Calculated properties

WMoS4 (space group P-6m2), +1.5% uniaxial strain along [0001], other dimensions held by rev-vdW-DF2 -> strain energy 0.377 meV per atom, σ (uniaxial, tension positive) 0.678 GPa
Zn2In2O5 (space group P63/mmc), +3% biaxial strain in the (0001) plane by DFT-PBEsol (remark: doubtful) -> strain energy 19.00 meV per atom
SnGe9 (space group Imm2), +1.5% uniaxial strain along [100] by CHGNet 0.3.0 (machine-learned potential) -> strain energy 0.289 meV per atom, σ (uniaxial, tension positive) 0.284 GPa
LiCuS2 (space group No. 58), (010)-plane biaxial strain: -4.5%, cell clamped out of plane by PET-OMAD-S+D3(BJ) (machine-learned potential) -> strain energy 29.99 meV per atom, average in-plane stress (tensile positive) -8.045 GPa
cubic barium zirconate, [001]–[110] shear strain: +0.75% by rigid-ion Morse (force field) -> strain energy 0.215 meV per atom, shear stress 0.621 GPa
HfNb3WC5 (space group No. 160), under biaxial strain of -1% in the (0001) plane by MACE-MPA-0 (machine-learned potential) -> strain energy 3.719 meV per atom, average in-plane stress (tensile positive) -5.244 GPa
ordered In0.25Ga0.25Al0.5N (space group No. 156), ε_[0001] = +2%, uniaxial by PET-MAD-S 1.6 (machine-learned potential) -> strain energy 4.897 meV per atom, σ (uniaxial, tension positive) 6.636 GPa
ordered Mg0.5Zn0.5Si0.5Ge0.5O3 (space group No. 146), under biaxial strain of +1.5% in the (0001) plane by PET-OMat-S+D3(BJ) (machine-learned potential) -> strain energy 6.206 meV per atom, average in-plane stress (tensile positive) 6.846 GPa
high tridymite (silica), ε_[1-100] = -1%, uniaxial by Tersoff (force field) -> strain energy 0.412 meV per atom, σ (uniaxial, tension positive) -0.756 GPa
titanium dioxide (space group No. 62), (001)-plane biaxial strain: +3%, cell clamped out of plane by Buckingham (force field) (remark: doubtful: it relaxed to a cell whose proportions differ from the given one's by over 8%) -> strain energy 24.92 meV per atom, average in-plane stress (tensile positive) 7.277 GPa
CsK (space group Pm-3m), -3% biaxial strain in the (001) plane by PET-OMat-S (machine-learned potential) -> strain energy -0.969 meV per atom, average in-plane stress (tensile positive) 0.008 GPa
W2MoN3 (space group No. 146), under biaxial strain of +0.8% in the (0001) plane by PET-MAD-S 1.6 (machine-learned potential) -> strain energy 1.069 meV per atom, average in-plane stress (tensile positive) 1.939 GPa
Pb2AlNbO6 (space group No. 25), under biaxial strain of +1.5% in the (001) plane by DFT (LDA) (remark: doubtful) -> strain energy 5.245 meV per atom
CoPt2NiSi4 (space group No. 6), under biaxial strain of -2% in the (010) plane by rev-vdW-DF2 -> strain energy 6.976 meV per atom, average in-plane stress (tensile positive) -4.430 GPa
PbGe (space group No. 216), (110)-plane biaxial strain: +2.25%, cell clamped out of plane by PET-OMat-S (machine-learned potential) -> strain energy 9.815 meV per atom, average in-plane stress (tensile positive) 2.087 GPa
K2NiF4-type strontium orthostannate (space group No. 139), under biaxial strain of +1.6% in the (110) plane by rigid-ion Morse (force field) -> strain energy 4.941 meV per atom, average in-plane stress (tensile positive) 3.201 GPa
BeMg3Hg3S7 (space group No. 160), (0001)-plane biaxial strain: +1.5%, cell clamped out of plane by PET-OMAD-S (machine-learned potential) -> strain energy 3.784 meV per atom, average in-plane stress (tensile positive) 1.750 GPa
MgCdIn4O8 (space group F-43m), -3% uniaxial strain along [110] by DFT-PBEsol -> strain energy 5.782 meV per atom, σ (uniaxial, tension positive) -4.449 GPa
wurtzite GaN (space group P63mc), -1% uniaxial strain along [1-100] by GFN1-xTB (tight binding) -> strain energy 0.586 meV per atom, σ (uniaxial, tension positive) -1.461 GPa
LaAgTa2O7 (space group No. 119), +2% axial strain along [110] at fixed cross-section by PET-MAD-S 1.6 (machine-learned potential) -> strain energy 3.817 meV per atom, σ (uniaxial, tension positive) 4.146 GPa
anti-CdCl2-type Cs2O (space group R-3m), -2.4% biaxial strain in the (0001) plane by DFT-PBE -> strain energy 3.653 meV per atom, average in-plane stress (tensile positive) -0.676 GPa
WMoSSe3 (space group Cm), +5.4% shear strain between [010] and [100] by PBE+D3(BJ) -> strain energy 4.545 meV per atom, shear stress 1.377 GPa
BiSbSeTe2 (space group No. 160), ε_[0001] = +1.2%, uniaxial by DFT (LDA) -> strain energy 0.458 meV per atom, σ (uniaxial, tension positive) 0.396 GPa
ordered MnS0.5Se0.5 (space group No. 12), ε_[001] = +1.6%, uniaxial by PET-OMat-S (machine-learned potential) -> strain energy 0.724 meV per atom, σ (uniaxial, tension positive) 0.858 GPa